First-principles data

Crystal, Functional, Remark, Result
single Sn adatom on clean ZrN(100), transition-state theory on rev-vdW-DF2 with r2SCAN+rVV10's prefactor, the same calculation in r2SCAN+rVV10 missed its lab check on barriers; the program warned about an electronic state, hopping rate per path in the easiest direction at 25 °C 6.8e-09 s⁻¹; hopping rate per path in the easiest direction at 100 °C 0.00010 s⁻¹; hopping rate per path in the easiest direction at 250 °C 5.8 s⁻¹; hopping rate per path in the easiest direction at 400 °C 2500 s⁻¹
single vanadium adatom on the fluorine-terminated (111) surface of silicon (one fluorine atom per top-layer atom), transition-state theory on rev-vdW-DF2 with r2SCAN+rVV10's prefactor, the same calculation in r2SCAN+rVV10 missed its lab check on barriers; an idealized termination, hopping rate per path in the easiest direction at 25 °C 5.9e+10 s⁻¹; hopping rate per path in the easiest direction at 100 °C 1.4e+11 s⁻¹
a single Al adatom on Ir(111) under 3% of biaxial tension, transition-state theory on PBEsol with r2SCAN+rVV10's prefactor, not checked against measurements, hopping rate per path in the easiest direction at 25 °C 1.2e+07 s⁻¹; hopping rate per path in the easiest direction at 100 °C 1.7e+08 s⁻¹; hopping rate per path in the easiest direction at 250 °C 3.2e+09 s⁻¹; hopping rate per path in the easiest direction at 400 °C 1.7e+10 s⁻¹
Co adatom on Zr(0001), transition-state theory on PBEsol, "the same calculation in r2SCAN+rVV10 missed its lab check on barriers; the adatom is metastable, as it's lower once it enters or rearranges the surface; functionals disagree on its spin", hopping rate per path in the easiest direction at 25 °C 1.1e+06 s⁻¹; hopping rate per path in the easiest direction at 100 °C 2.3e+07 s⁻¹; hopping rate per path in the easiest direction at 250 °C 7e+08 s⁻¹; hopping rate per path in the easiest direction at 400 °C 4.7e+09 s⁻¹
"W/Pt(2 ML)/Ru(0001) (single adatom, pseudomorphic film)", transition-state theory on RPBE, "not checked against measurements; the adatom is metastable, as it's lower once it enters or rearranges the surface; the added element's arrangement is assumed; the prefactor is assumed, and may be tenfold off; only a scale, as the barrier is under 3 kT", hopping rate per path in the easiest direction at 400 °C 1.3e+12 s⁻¹
a single Pd adatom on monolayer 1T-PtS2, transition-state theory on PBEsol with r2SCAN+rVV10's prefactor, "the same calculation in r2SCAN+rVV10 missed its lab check on barriers; only a scale, as the barrier is under 3 kT", hopping rate per path in the easiest direction at 250 °C 8.7e+10 s⁻¹; hopping rate per path in the easiest direction at 400 °C 1.5e+11 s⁻¹
"Mn/Ag(111) (single adatom, 1.5% biaxial tensile strain)", transition-state theory on r2SCAN+rVV10, "not checked against measurements; only a scale, as the barrier is under 3 kT", hopping rate per path in the easiest direction at 25 °C 2.5e+11 s⁻¹; hopping rate per path in the easiest direction at 100 °C 3.6e+11 s⁻¹; hopping rate per path in the easiest direction at 250 °C 5.6e+11 s⁻¹; hopping rate per path in the easiest direction at 400 °C 7.1e+11 s⁻¹
"Co/Pt(111) (single adatom, 3% biaxial tensile strain)", transition-state theory on RPBE with PBEsol's prefactor, not checked against measurements, hopping rate per path in the easiest direction at 25 °C 1.4e+08 s⁻¹; hopping rate per path in the easiest direction at 100 °C 1.1e+09 s⁻¹; hopping rate per path in the easiest direction at 250 °C 1.2e+10 s⁻¹; hopping rate per path in the easiest direction at 400 °C 4.7e+10 s⁻¹
isolated Co adatom on Mo(110) whose top layer contains Mn at a fraction of 1/4, transition-state theory on PBEsol, not checked against measurements; a lower route may have been missed; the added element's arrangement is assumed, hopping rate per path in the easiest direction at 25 °C 55 s⁻¹; hopping rate per path in the easiest direction at 100 °C 7700 s⁻¹; hopping rate per path in the easiest direction at 250 °C 2.1e+06 s⁻¹; hopping rate per path in the easiest direction at 400 °C 4.8e+07 s⁻¹
lone Mo adatom on an octahedrally coordinated (1T) HfSe2 monolayer, transition-state theory on PBEsol with r2SCAN+rVV10's prefactor, the same calculation in r2SCAN+rVV10 missed its lab check on barriers; the search for paths was incomplete; a saddle lies slightly off the traced path, hopping rate per path in the easiest direction at 25 °C 3.8e-05 s⁻¹; hopping rate per path in the easiest direction at 100 °C 0.11 s⁻¹; hopping rate per path in the easiest direction at 250 °C 940 s⁻¹; hopping rate per path in the easiest direction at 400 °C 140000 s⁻¹
isolated Cu adatom on Al(111) whose top layer contains Mn at a fraction of 1/4, transition-state theory on r2SCAN+rVV10 with PBEsol's prefactor, "not checked against measurements; the adatom is metastable, as it's lower once it enters or rearranges the surface; the adatom is partly embedded, or the surface buckles under it; the added element's arrangement is assumed; only a scale, as the barrier is under 3 kT", hopping rate per path in the easiest direction at 25 °C 1.1e+12 s⁻¹; hopping rate per path in the easiest direction at 100 °C 1.5e+12 s⁻¹; hopping rate per path in the easiest direction at 250 °C 2.2e+12 s⁻¹; hopping rate per path in the easiest direction at 400 °C 2.7e+12 s⁻¹
"Au/W(110) (single adatom, 3% biaxial tensile strain)", transition-state theory on r2SCAN+rVV10, not checked against measurements, hopping rate per path in the easiest direction at 25 °C 3.5e+07 s⁻¹; hopping rate per path in the easiest direction at 100 °C 2.8e+08 s⁻¹; hopping rate per path in the easiest direction at 250 °C 2.9e+09 s⁻¹; hopping rate per path in the easiest direction at 400 °C 1.1e+10 s⁻¹
single Sn adatom on 4H-SiC(0001) with one H bonded to each top Si atom, transition-state theory on rev-vdW-DF2 with r2SCAN+rVV10's prefactor, the same calculation in r2SCAN+rVV10 missed its lab check on barriers, hopping rate per path in the easiest direction at 25 °C 5.5e+09 s⁻¹; hopping rate per path in the easiest direction at 100 °C 1.4e+10 s⁻¹
a single Bi adatom on Ta(110), transition-state theory on PBEsol with r2SCAN+rVV10's prefactor, the same calculation in r2SCAN+rVV10 missed its lab check on barriers, hopping rate per path in the easiest direction at 25 °C 550000 s⁻¹; hopping rate per path in the easiest direction at 100 °C 1e+07 s⁻¹; hopping rate per path in the easiest direction at 250 °C 3e+08 s⁻¹; hopping rate per path in the easiest direction at 400 °C 1.9e+09 s⁻¹
Ti adatom on Zn(0001), transition-state theory on r2SCAN+rVV10, this method missed its lab check on barriers; functionals disagree on its spin, hopping rate per path in the easiest direction at 25 °C 4.8e+08 s⁻¹; hopping rate per path in the easiest direction at 100 °C 3.3e+09 s⁻¹; hopping rate per path in the easiest direction at 250 °C 3e+10 s⁻¹; hopping rate per path in the easiest direction at 400 °C 1e+11 s⁻¹
single P adatom on clean AlN(10-10), transition-state theory on r2SCAN+rVV10, this method missed its lab check on barriers; the search for paths was incomplete; assumes that the spin changes freely along the path, hopping rate per path in the easiest direction at 25 °C 4.2e-10 s⁻¹; hopping rate per path in the easiest direction at 100 °C 1.2e-05 s⁻¹; hopping rate per path in the easiest direction at 250 °C 1.5 s⁻¹; hopping rate per path in the easiest direction at 400 °C 1000 s⁻¹
Bi adatom on Rh(111), transition-state theory on RPBE with PBEsol's prefactor, "the same calculation in r2SCAN+rVV10 missed its lab check on barriers; only a scale, as the barrier is under 3 kT", hopping rate per path in the easiest direction at 400 °C 8.6e+10 s⁻¹
isolated Co adatom on Cu(111) whose top layer contains Sb at a fraction of 1/4, transition-state theory on RPBE with r2SCAN+rVV10's prefactor, not checked against measurements; the added element's arrangement is assumed, hopping rate per path in the easiest direction at 25 °C 6.3e+07 s⁻¹; hopping rate per path in the easiest direction at 100 °C 5.2e+08 s⁻¹; hopping rate per path in the easiest direction at 250 °C 5.8e+09 s⁻¹; hopping rate per path in the easiest direction at 400 °C 2.2e+10 s⁻¹
In adatom on Nb(110), transition-state theory on RPBE with r2SCAN+rVV10's prefactor, the same calculation in r2SCAN+rVV10 missed its lab check on barriers, hopping rate per path in the easiest direction at 25 °C 5.6e+10 s⁻¹
Bi adatom on Pd(111), transition-state theory on r2SCAN+rVV10 with PBEsol's prefactor, "this method missed its lab check on barriers; the slab's magnetism may be an artefact; only a scale, as the barrier is under 3 kT", hopping rate per path in the easiest direction at 250 °C 1.1e+11 s⁻¹; hopping rate per path in the easiest direction at 400 °C 1.9e+11 s⁻¹
a single Ta adatom on bare TiC(100), transition-state theory on rev-vdW-DF2 with r2SCAN+rVV10's prefactor, the same calculation in r2SCAN+rVV10 missed its lab check on barriers, hopping rate per path in the easiest direction at 25 °C 2.5e-05 s⁻¹; hopping rate per path in the easiest direction at 100 °C 0.082 s⁻¹; hopping rate per path in the easiest direction at 250 °C 840 s⁻¹; hopping rate per path in the easiest direction at 400 °C 140000 s⁻¹
a single Ni adatom on Ti(0001) under 1.5% of biaxial compression, transition-state theory on r2SCAN+rVV10 with PBEsol's prefactor, "not checked against measurements; only a scale, as the barrier is under 3 kT", hopping rate per path in the easiest direction at 250 °C 2.6e+11 s⁻¹; hopping rate per path in the easiest direction at 400 °C 4.4e+11 s⁻¹
single Na adatom on clean TiN(100), transition-state theory on RPBE with r2SCAN+rVV10's prefactor, "the same calculation in r2SCAN+rVV10 missed its lab check on barriers; the program warned about an electronic state; only a scale, as the barrier is under 3 kT", hopping rate per path in the easiest direction at 25 °C 2.5e+11 s⁻¹; hopping rate per path in the easiest direction at 100 °C 3.9e+11 s⁻¹; hopping rate per path in the easiest direction at 250 °C 6.3e+11 s⁻¹; hopping rate per path in the easiest direction at 400 °C 8.3e+11 s⁻¹
"Ru/Au(111) (single adatom, 3% biaxial tensile strain)", transition-state theory on RPBE with r2SCAN+rVV10's prefactor, "not checked against measurements; the adatom is metastable, as it's lower once it enters or rearranges the surface; only a scale, as the barrier is under 3 kT", hopping rate per path in the easiest direction at 25 °C 1.4e+11 s⁻¹; hopping rate per path in the easiest direction at 100 °C 2.5e+11 s⁻¹; hopping rate per path in the easiest direction at 250 °C 5e+11 s⁻¹; hopping rate per path in the easiest direction at 400 °C 7.3e+11 s⁻¹
single Cu adatom on single-layer WS2 with its in-plane lattice constant expanded by 1.5% in both directions, transition-state theory on PBEsol with r2SCAN+rVV10's prefactor, the same calculation in r2SCAN+rVV10 missed its lab check on barriers, hopping rate per path in the easiest direction at 25 °C 4.8e+07 s⁻¹; hopping rate per path in the easiest direction at 100 °C 4.8e+08 s⁻¹; hopping rate per path in the easiest direction at 250 °C 6.5e+09 s⁻¹; hopping rate per path in the easiest direction at 400 °C 2.8e+10 s⁻¹
"P adatom (single, isolated) on monolayer h-BN", transition-state theory on rev-vdW-DF2, "the same calculation in r2SCAN+rVV10 missed its lab check on barriers; the search for paths was incomplete; functionals disagree on its spin; the prefactor is assumed, and may be tenfold off; only a scale, as the barrier is under 3 kT", hopping rate per path in the easiest direction at 25 °C 5.7e+12 s⁻¹; hopping rate per path in the easiest direction at 100 °C 7.3e+12 s⁻¹; hopping rate per path in the easiest direction at 250 °C 1e+13 s⁻¹; hopping rate per path in the easiest direction at 400 °C 1.4e+13 s⁻¹
single O adatom on the bare wurtzite ZnO(10-10) surface, transition-state theory on r2SCAN+rVV10, "this method missed its lab check on barriers; the search for paths was incomplete; assumes that the spin changes freely along the path; the prefactor is assumed, and may be tenfold off", hopping rate per path in the easiest direction at 25 °C 160 s⁻¹; hopping rate per path in the easiest direction at 100 °C 31000 s⁻¹; hopping rate per path in the easiest direction at 250 °C 1.3e+07 s⁻¹; hopping rate per path in the easiest direction at 400 °C 3.8e+08 s⁻¹
single Al adatom on single-layer WSe2 with its in-plane lattice constant expanded by 3% in both directions, transition-state theory on PBEsol with r2SCAN+rVV10's prefactor, the same calculation in r2SCAN+rVV10 missed its lab check on barriers, hopping rate per path in the easiest direction at 25 °C 1.8e+07 s⁻¹; hopping rate per path in the easiest direction at 100 °C 2.2e+08 s⁻¹; hopping rate per path in the easiest direction at 250 °C 3.9e+09 s⁻¹; hopping rate per path in the easiest direction at 400 °C 1.9e+10 s⁻¹
isolated Cu atom on the clean (101) surface of anatase-phase TiO2, transition-state theory on r2SCAN+rVV10, this method missed its lab check on barriers, hopping rate per path in the easiest direction at 25 °C 1e-07 s⁻¹; hopping rate per path in the easiest direction at 100 °C 0.00079 s⁻¹; hopping rate per path in the easiest direction at 250 °C 21 s⁻¹; hopping rate per path in the easiest direction at 400 °C 6100 s⁻¹